At the r2SCAN level, D022 Pd3In (under uniaxial strain of +1.5% in the [110] direction) shows a volume per atom of 16.0 Å3/atom.
According to r2SCAN, cubic Mg1 Ni3 S4 [P-43m] (strained +1.5% in shear between [001] and [110]) has a mean density of states in a window of roughly ±0.2 eV centred on EF of 0.788 states/eV per atom, a ΔE vs. the undeformed cell of 0.286 meV/atom and a shear component of the stress tensor of 0.346 GPa.
At the HSE06 level, monoclinic Al3 Ga2 P5 [Cm] (lattice fixed to that of Ga2Al3As5) shows a theoretical E_gap of 2.47 eV.
At the HSE06 level, rhombohedral Fe1 Li1 O6 Sn2 [R3] (remark: not the ground state) shows an E_f of -1.71 eV per atom.
According to SevenNet-0 (machine-learned potential), Cu2Sb-type manganese aluminum germanide (+2% strain along [001], no Poisson relaxation) has a ΔE vs. the undeformed cell of 4.171 meV/atom and a σ_uniaxial (tensile > 0) of 4.374 GPa.
According to PBEsol, monoclinic Ru5 Si1 [P2/m] has a mean density of states in a window of roughly ±0.4 eV centred on EF of 1.034 states/eV per atom.
At the WC level, orthorhombic Mo1 Ti3 [Amm2] (remark: doubtful: it includes the strain energy of another functional's geometry) shows an E_f of -0.01 eV per atom.
According to revTPSS, trigonal Ge1 Sn1 [P3m1] ((11-20)-plane biaxial strain: +1.5%) has a ΔE vs. the undeformed cell of 4.326 meV/atom and a half-trace of the in-plane stress tensor (compression negative) of 1.607 GPa.
According to MACE-MPA-0 (machine-learned potential), orthorhombic Al2 O8 P1 Sb1 [Cmmm] (remark: without LO-TO splitting) has a highest optical phonon frequency at Γ of 857 cm-1.
At the PET-OMAD-S (machine-learned potential) level, monoclinic Cl1 N2 Sr2 [C2/c] shows a volume per atom of 19.3 Å3/atom.
At the mBJ level, tetragonal Au1 F1 O1 Ra1 [P4/nmm] (remark: doubtful: the gap is so narrow that the bands may be crossed or inverted) shows a theoretical min. direct gap of 0.054 eV.
At the r2SCAN level, orthorhombic Au1 Ga1 Ti1 Zn1 [Pmmm] shows a volume per atom of 15.6 Å3/atom.